DFT results

With PBEsol, we obtain for a thin film exposing the (010) face of FeNiB (~8 Å thick ({100} of the parent tetragonal lattice), outermost Fe replaced by Mn) a calculated energy band gap of 0.00 eV.

Calculations on a (110) slab of pyrite-type ruthenia (5.1 Å thin film) with PBE yield a D(E) averaged from about 0.2 eV below to about 0.2 eV above EF of 0.614 states/eV per atom.

With PBE, we obtain for a (110) slab of elemental silicon-I (slab thickness 9.6 Å, H-passivated) (remark: doubtful: it includes the strain energy of another functional's geometry) an E_surf with the bulk solid and H2 molecules as reference states of 0.144 J/m^2.

With EAM (force field), we obtain for the (110) surface of Fe2PtPd [Pmmm] (4.4 Å film) a surface energy of 2.02 J/m^2.

With SevenNet-l3i5 (machine-learned potential), we obtain for a neutral missing Sc atom (v_Sc) (site 3 of 3) in MgSc7 [P-6m2] (24-atom supercell, Sc-rich conditions) an E_form of 1.80 eV.

With LDA, we obtain for a neutral missing Te atom (v_Te) in Sb2Se2Te [R3m] (+2% biaxial strain in the (0001) plane, 35-atom supercell) a calculated largest energy gap near the Fermi level of 0.239 eV and a calculated HOMO-LUMO gap of 0.239 eV.

With r²SCAN, we obtain for a (100) slab of beta-gallium sesquioxide [C2/m] (12.1 Å thin film) an ionization potential of 7.39 eV.

Calculations on HfTiZrSe4Te2 [Cm] with r²SCAN (remark: doubtful: it includes the strain energy of another functional's geometry) yield a ΔHf of -1.29 eV atom⁻¹.

Calculations on ScTaFe [Fmmm] with PBEsol yield a ΔHf of -0.11 eV atom⁻¹.

With PBE, we obtain for WMoSe3Te [P2/m] a calculated energy band gap of 0.69 eV.

With LDA, we obtain for a (11-20) slab of Pb3S2Se [P-3m1] (8.4 Å thin film) an ionization potential of 4.79 eV.

With PBE, we obtain for a neutral Nb vacancy in NbMoS4 [P-6m2] (24-atom cell) a D(E) averaged from about 0.4 eV below to about 0.4 eV above EF of 0.275 states/eV per atom.